Computed values

| Compound | Space group | Case | Functional | Remark | Result |
|---|---|---|---|---|---|
| ordered In0.25Ga0.5Al0.25As | No. 82 | neutral In_i, supercell size: 40 atoms, reference: pure elements | WC | doubtful: it includes the strain energy of another functional's geometry | E_form 3.88 eV |
| AuCuIn4 | P4/mmm | (101) surface, 7.4 Å film | WC | doubtful: it includes the strain energy of another functional's geometry | specific surface energy 0.78 J/m2 |
| Y2IrNi | No. 225 | Hf_Y, on 1 of 16 sublattice sites | hybrid DFT (HSE06) | doubtful: it includes the strain energy of another functional's geometry | energy of substitution -0.14 eV |
| Ba2Sr2Ca3(100) surface | No. 2 | film thickness 7.7 Å | DFT (r2SCAN) | - | specific surface energy 0.47 J/m2 |
| Mg6GaSn | P4/mmm | neutral C interstitial, 32-atom cell, from the pure elements | DFT (PBEsol) | - | E_form 0.69 eV |
| TaMoSe4 | - | Cl_Se (next to 3 Ta) in a sheet, on 1 of 24 sublattice sites | PET-OMat-S (machine-learned potential) | - | energy of substitution -0.76 eV |
| YAg6Al4 | P-6m2 | In substituting for Ag (11-fold site), 1 in 18 | rev-vdW-DF2 | doubtful: it includes the strain energy of another functional's geometry | energy of substitution 0.34 eV |
| TaWS3Se | No. 6 | Cl_S (site 6 of 6), on 1 of 12 sublattice sites | SOGGA | doubtful: the cells may differ in a second way, such as a distortion that only some of them made, so their differences needn't come from the stated change | D(E) averaged from about 0.4 eV below to about 0.4 eV above EF 0.365 states/eV per atom |